Calculated properties

BEEF-vdW predicts that a neutral In interstitial in Ca2CoIn8 [P4/mmm] (33-atom cell, from the pure elements) (remark: doubtful: it includes the strain energy of another functional's geometry) has a formation energy of 2.0 eV.
DFT-r2SCAN gives a neutral Ga vacancy (next to 2 P and 2 Sb) in InGaPSb [Pmm2] (32-atom cell, from the pure elements) (remark: doubtful) a formation energy of 2.5 eV.
DFT-HSE06 gives a neutral V-on-Cr antisite in V4Cr2Mn3 [P-3m1] (36-atom cell, from the pure elements) (remark: doubtful: it includes the strain energy of another functional's geometry) a formation energy of -1.0 eV.
AM05 gives neutral V<sub>Ir</sub> in Ir<sub>4</sub>Ni<sub>5</sub> [I4/mmm, #139] (27-atom supercell, Ni-rich conditions) (remark: doubtful: it includes the strain energy of another functional's geometry) a formation energy of 2.4 eV.
DFT-PBEsol gives neutral V<sub>Cu</sub> in MnAu<sub>5</sub>Cu [P4/mmm, #123] (28-atom supercell, elemental reference states) a formation energy of 0.5 eV.
DFT-PBEsol predicts that neutral Ga<sub>Hf</sub> (14-fold site) in Hf<sub>6</sub>CuGa<sub>2</sub> [P-62m, #189] (27-atom supercell, elemental reference states) has a formation energy of -0.4 eV.
DFT-r2SCAN predicts that neutral Vac<sub>Si</sub> (next to 4 Si, 2 Ti and 2 V) in ZrTi<sub>2</sub>VSi<sub>8</sub> [Amm2, #38] (36-atom supercell, elemental reference states) has a formation energy of 0.6 eV.
AM05 gives neutral H<sub>i</sub> in EuGe2-type BaSi<sub>2</sub> (27-atom supercell, Ba-rich conditions) (remark: doubtful: it includes the strain energy of another functional's geometry) a formation energy of -0.2 eV.